DFT results

| Crystal | System | Method | Remark | ΔE_ads, reactive, from the gas phase (exothermic < 0) [eV] |
|---|---|---|---|---|
| OH adsorbed on hydroxylated α-Al2O3(0001), with 5.1 terminal OH and 5.1 bridging OH per nm² | coverage 0.73 per nm², reacted: OH2 (with H from the surface, on Al) | RPBE-D3//r²SCAN+rVV10 | not checked against measurements; other products may be lower | -1.30 |
| Si2H6 adsorption on clean Ia-3 Y2O3(111) | coverage 0.52 per nm², reacted: split into SiH3 (on Y) and SiH3 (on O), 1 Si-Si bond opened | RPBE-D3//r²SCAN+rVV10 | not checked against measurements; other products may be lower | -1.76 |
| SiMe3Cl adsorbed on fluorinated monoclinic ZrO2(001), with 7.5 bridging F per nm² | coverage 0.93 per nm², reacted: split into SiC3H9 (on O) and Cl (on Zr), 1 Si-Cl bond opened | HSE06-D3//r²SCAN+rVV10 | not checked against measurements; other products may be lower | -1.44 |
| MoF6 on GaN(0001) where each top Ga atom carries either OH (three in four) or H2O (one in four) | coverage 0.95 per nm², reacted: MoOF6 (with O from the surface, on Ga) | RPBE-D3//r²SCAN+rVV10 | not checked against measurements; the slab has an unscreened polarization field; the surface is metastable, as it has a lower form; other products may be lower | -1.23 |
| SiHMe3 adsorbed on Ge(100)-(2×1), with one OH and one H on each dimer, and every OH on the same side of the row | coverage 0.78 per nm², reacted: split into SiC3H10O (with OH from the surface, unbound) and H (on Ge), 1 Si-H bond opened | rev-vdW-DF2//r²SCAN+rVV10 | not checked against measurements; other products may be lower | -1.30 |
| SiH3(NiPr2) adsorbate on dimerized Si0.5Ge0.5(100), 2×1 reconstruction, every dimer atom carrying exactly one Cl | coverage 0.82 per nm², reacted: split into SiC6H16NCl (with Cl from the surface, unbound) and H (on Ge), 1 Si-H bond opened | HSE06-D3//r²SCAN+rVV10 | not checked against measurements; one random arrangement of the alloy; other products may be lower | -1.07 |
| TaCl5 adsorption on clean Ia-3 In2O3(111) | coverage 0.56 per nm², reacted: split into TaCl4 (on In and O) and Cl (on In), 1 Ta-Cl bond opened | RPBE-D3//r²SCAN+rVV10 | not checked against measurements; other products may be lower | -2.87 |
| SiH3(NMe2) adsorbed on fluorinated rutile SnO2(110), with 4.7 terminal F and 4.7 bridging F per nm² | coverage 0.78 per nm², reacted: its Si on 2 F, rearranged, and in the adsorbate 1 Si-H bond opened and 1 N-H bond formed | rev-vdW-DF2//r²SCAN+rVV10 | not checked against measurements; electrons probably enter the slab's conduction band, so it's sensitive to the cell and method; depends on the slab's thickness; other products may be lower | -3.63 |
| SiMe3Cl adsorbed on bare tetragonal SrTiO3(001), SrO-ended | coverage 0.83 per nm², reacted: split into SiC3H9 (on O) and Cl (on Sr), 1 Si-Cl bond opened | ωB97M-V//r²SCAN+rVV10 | not checked against measurements; the real surface's reconstruction is left out; other products may be lower | -2.89 |
| adsorption structure of XeF2 on bare, non-hydroxylated β-Si3N4(0001) | coverage 0.67 per nm², reacted: split into Xe (on Si) and 2 × F (on Si), 2 Xe-F bonds opened | HSE06-D3//r²SCAN+rVV10 | not checked against measurements; the surface is metastable, as it has a lower form | -7.62 |
| SiH3(NiPr2) on clean monoclinic HfO2(001) | coverage 0.95 per nm², reacted: split into SiC6H16N (on Hf and O) and H (on Hf), 1 Si-H bond opened | r²SCAN+rVV10 | not checked against measurements; the surface is metastable, as it has a lower form; other products may be lower | -2.68 |
| O3 adsorbed on As-S dimer-terminated GaAs(100)-(2×2) | coverage 0.78 per nm², reacted: split into 3 × O (on As and Ga), 2 O-O bonds opened | r²SCAN+rVV10 | not checked against measurements; other products may be lower | -7.68 |
| NF3 adsorbed on bare In0.5Ga0.5As(110) | coverage 0.69 per nm², reacted: split into NF2 (on As) and F (on Ga and In), 1 F-N bond opened | ωB97M-V//r²SCAN+rVV10 | the same calculation in r2SCAN+rVV10 missed its lab check; the alloy is an ordered stand-in; other products may be lower | -2.41 |
| GaEt3 adsorbed on chlorinated rutile TiO2(110), with 2.6 terminal Cl and 2.6 bridging Cl per nm² | coverage 0.87 per nm², reacted: split into GaC4H10 (on Cl) and C2H5 (on O), 1 Ga-C bond opened | RPBE-D3//r²SCAN+rVV10 | not checked against measurements; depends on the slab's thickness; other products may be lower | -1.57 |
| ethanethiol on the bare TiC(100) surface | coverage 0.82 per nm², reacted: split into C2H5S (on C and Ti) and H (on C), 1 S-H bond opened | vdW-DF2 | the same calculation in r2SCAN+rVV10 missed its lab check; other products may be lower | -0.89 |